Computed values

| Formula | Symmetry | System | Theory | Remark | Result |
|---|---|---|---|---|---|
| cubic Cu | Fm-3m | cleavage fracture on a (111) plane decorated with Be_Cu substitutional defects, 4.52 Be atoms/nm² (1 per 4 primitive surface cells), charge-neutral supercell, cleaved between atomic layers 2.06 Å apart | RPBE on rescaled r2SCAN geometries | not checked against measurements | change in the work of rigid separation from the pure host value, per beryllium atom 0.26 eV; σ_max of the rigid traction–separation curve (estimated at the r²SCAN peak position) 18.5 GPa; relative change in peak traction compared with the pure crystal, estimated at the r2SCAN peak opening 6.5 % |
| CF2 adsorbed on a free monolayer of WS2 | - | coverage 0.72 per nm², intact | r2SCAN+rVV10 | not checked against measurements | adsorption energy E_ads (negative = exothermic) -0.18 eV |
| bare amorphous InGaZnO4 substrate | - | C atom (in C4H10Ga; bonded to 3 H and C; one of 2 alike) of reacted GaEt3 (split into C4H10Ga (on O) and C2H5 (on Ga)), adsorption density 0.86 nm⁻² | PBEsol ΔSCF on r2SCAN+rVV10 geometries | not checked against measurements; one small patch, and a learned potential made the glass; other products may be lower | C 1s XPS chemical shift vs. C bonded to 3 H and one C in gaseous TEGa -0.50 eV |
| monoclinic ZrO2 | - | Ce_Zr center | r2SCAN with HSE06 band edges | the carriers may be the host's own; a charge may not be stable; a further charge may be stable; not checked against measurements | highest thermodynamically stable charge state 2 e |
| substitutional fluorine impurity (F_O) in amorphous In-Ga-Zn-O of composition In:Ga:Zn = 1:2:1 | - | on a threefold-coordinated O site with Ga (1.82, 1.90 Å) and In (2.20 Å) neighbors in the pristine host | HSE | a learned potential made the glass; not checked against measurements; one site in one model | ΔE for filling V_O with ½F2 (q = 0 → +1, EF = E_CBM, negative if favorable) -4.30 eV; ΔE for filling V_O with ½F2 (q = +2 → +1, EF = E_CBM, negative if favorable) -4.29 eV |
| hydroxylated monoclinic HfO2(-111), with 2.3 terminal OH and 2.3 bridging OH per nm² | - | aniline adsorbed, 1.31 nm² cell, gas at 10 Pa | transition-state theory on ωB97M-V//r2SCAN+rVV10 | not checked against measurements | base-10 logarithm of the equilibrium fractional coverage of the intact adsorbate at 250 °C, without reactions 0.0 |
| adsorbed HCOOH on a-Si2N2O with coverages of 1.7 nm⁻² NH2, 3.4 nm⁻² OH and 3.4 nm⁻² NH | - | coverage 0.85 × 10¹⁴ cm⁻², molecular state | HSE06-D3//r2SCAN+rVV10 | not checked against measurements; one small patch, and a learned potential made the glass; the surface is metastable, as it has a lower form | adsorption energy E_ads (negative = exothermic) -0.93 eV |
| reaction Al(C2H5)* + H* → Al* + C2H6* on Al/Ni-terminated NiAl(110) | - | - | harmonic transition-state theory on RPBE//rev-vdW-DF2 | - | lg(kf/s⁻¹) at 200 °C, site-normalised, unit coverages -6.3; lg(kf/s⁻¹) at 300 °C, site-normalised, unit coverages -3.0; lg(kf/s⁻¹) at 400 °C, site-normalised, unit coverages -0.6; log10 of the reverse rate constant in s⁻¹ at 300 °C, per site at unit coverages 1.2 |